Computed values

Crystal; Symmetry; Functional; Remark; E_form [eV/atom]
Rb2Mg2SbBi; P4mm; PBEsol+D3; -; -0.56
In₃Al₂As₄Bi; No. 160; MACE-MPA-0 (machine-learned potential); -; -0.19
Al₂InSc₃N₆; No. 8; r2SCAN meta-GGA; -; -1.47
ZnSnO3; R32; SevenNet-l3i5 (machine-learned potential); -; -1.50
NbZrGe₄; No. 22; PET-MAD-S 1.6 (machine-learned potential); -; -0.43
WSnO₅; No. 38; r2SCAN meta-GGA; -; -1.94
MoNbN₂; No. 164; r2SCAN meta-GGA; -; -0.85
MoW₂S₉; No. 65; LAK; doubtful: it includes the strain energy of another functional's geometry; -0.06
RuTiO₃; No. 161; DFT (PBE); doubtful: it includes the strain energy of another functional's geometry; -1.95
TaSi7C8; P3m1; PET-OMat-S (machine-learned potential); -; -0.16
NiPt₂ZrGe₄; No. 6; DFT (PBE); doubtful: it includes the strain energy of another functional's geometry; -0.40
SrAl2SnO6; Imm2; DFT (PBE); -; -2.44
ordered GeS₁.₅Te₀.₅; No. 156; SevenNet-0 (machine-learned potential); doubtful: it includes the strain energy of another functional's geometry; -0.19
ordered Mg₀.₅Hg₀.₅Te; No. 156; MACE-MPA-0 (machine-learned potential); -; -0.54
VZr3N4; Cmmm; DFT (PBE); -; -1.52
MoTiPb₂O₆; No. 225; DFT (PBE); -; -1.88
ZnSiN₂; No. 160; DFT (PBE); doubtful: it includes the strain energy of another functional's geometry; -0.62
ordered Zr₀.₇₅Ti₀.₂₅O₂; No. 115; DFT (PBEsol); -; -3.38
NbTaO₅; No. 6; MACE-MPA-0 (machine-learned potential); doubtful; -2.88
La3Co4Ga4; Immm; DFT (PBE); -; -0.29
AlC2N; Pmm2; SCAN; doubtful: it includes the strain energy of another functional's geometry; 0.35
MoSeTe; No. 186; DFT-LDA; -; -0.49
SnSiO4; Ima2; MACE-MPA-0 (machine-learned potential); -; -2.16
SnReSe4; P3m1; PET-OMat-S (machine-learned potential); doubtful: it includes the strain energy of another functional's geometry; -0.10